Formula & Space group & Method & Result \\
\hline
hexagonal Hf4ZnInN2 & P-6m2 & DFT-PBEsol & wavenumber of the lowest-lying optical phonon at the Brillouin zone centre (negative if imaginary) 50.32 cm⁻¹; 300 K lattice-scattering resistivity in the basal plane 39.81 micro-ohm cm; phonon resistivity ρph parallel to c at T = 300 K 64.46 micro-ohm cm; total EPC strength λ 0.393; mean free path le of conduction electrons at 300 K 6.087 nm \\
rhombohedral Cd3Hg2S4Se & R3m & mBJ & effective mass of electrons 0.18 m₀ \\